{"compound": "tetragonal Nb3MoRu2", "space_group": "No. 123", "system": "uniaxial [001] strain of -0.75%", "method": "revTPSS", "remark": "doubtful: the k-mesh, or the interpolation on it, may be too coarse", "density of states within about 0.2 eV of the Fermi energy [states/eV per atom]": 0.755}
{"compound": "tetragonal Pb2ZnSTe2", "space_group": "No. 139", "system": "at p = 4.5 GPa", "method": "r2SCAN meta-GGA", "density of states within about 0.2 eV of the Fermi energy [states/eV per atom]": 0.036}
{"compound": "Hg6Cu", "space_group": "R-3m", "method": "DFT (PBEsol)", "density of states within about 0.2 eV of the Fermi energy [states/eV per atom]": 0.285}
{"compound": "cubic Pu4As3P", "space_group": "No. 221", "system": "ε_biax = +1% in the (001) plane", "method": "HSE06 hybrid DFT", "remark": "doubtful: the cells may be in different spin or electronic states, so their differences needn't come from the stated change", "density of states within about 0.2 eV of the Fermi energy [states/eV per atom]": 0.624, "spin polarization around the Fermi energy [%]": 93.43, "maximum site-projected spin moment [μB]": 4.710}